HF* → F* + H* on Si-terminated Mo3Si(110) was studied in rev-vdW-DF2 (remark: not checked against measurements), where its ΔE of reaction with adsorbates at infinite separation equals -1.04 eV.
the reaction Ru(EtCp)2* → Ru(cyclo[C(CHCH3)CHCHCHCH])(EtCp)* + H* on Ru(10-11) was studied in r2SCAN+rVV10//rev-vdW-DF2 (remark: this method puts whole depositions too far uphill), where its ΔE of reaction with adsorbates at infinite separation equals -3.21 eV.
The etch step *Zr + *OH + HBr(g) → *Zr-Br + H2O(g) (HBr turning OH into H2O) on hydroxylated monoclinic ZrO2(-111), with 4.5 bridging OH per nm² (1.33 nm² cell) was studied in r2SCAN+rVV10 (remark: not checked against measurements), where its reaction energy at infinite separation of both reactants and products equals -0.75 eV.
dissociation of adsorbed CH3CH(CH3)NCHCH3 into CH3CH(CH3)NCCH3* and H* on Al-terminated θ-CuAl2(001) was studied in rev-vdW-DF2 (remark: not checked against measurements), where its ΔE of reaction with adsorbates at infinite separation equals 0.77 eV.
Within r2SCAN+rVV10, the reaction Si-O + HF → Si-F + H-O of one molecule with one Si-O bond in amorphous Si4O5N2 (at one 1.59 Å bond picked as typical, with the attacked Si bonded to 4 O, and the leaving O to 2 Si at an angle of 128° to the bond) (remark: this method missed its lab check on reaction energies; a learned potential made the glass; the attacked bond doesn't fully break) is found to have an energy of reaction from the separated gas molecule and glass, negative when energetically favored of 0.60 eV.
The reaction N-H* + Ru(chd)(CO)3 → N-Ru(CO)3(chd·H)* (Ru(chd)(CO)3 = tricarbonyl(1,3-cyclohexadiene)ruthenium) on amorphous Si3N4 with 4.3 NH2 and 4.3 NH per nm² (1.16 nm² cell) was studied in rev-vdW-DF2//r2SCAN+rVV10 (remark: not checked against measurements; its edge-sharing tetrahedra may be unusually reactive; one patch of a glass that a learned potential made; the slab has a lower form), where its energy of the adsorbed products relative to the separated reactants equals 0.63 eV.
The reaction C4H9S* → C4H9* + S* at a full inhibitor layer of butanethiol (bound by BuSH → C4H9S* + ½ H2; 5.6 per nm²) on bare TiN(100) surface (in-plane cell area 1.78 nm²) was studied in rev-vdW-DF2//r2SCAN+rVV10 (remark: r2SCAN+rVV10 missed its lab check on layers' densities and losses; the products may lie far above their lowest places), where its ΔEr (products adsorbed on the surface) equals 2.29 eV.
The reaction HfCp(NMe2)3 → Hf(C5H5)(NMe2)2* + NMe2* (HfCp(NMe2)3 = (cyclopentadienyl)tris(dimethylamido)hafnium) on clean Mo(110) (in-plane cell area 1.12 nm²) was studied in rev-vdW-DF2//r2SCAN+rVV10 (remark: not checked against measurements), where its energy change from isolated reactants to adsorbed products, surface annealed equals -3.31 eV.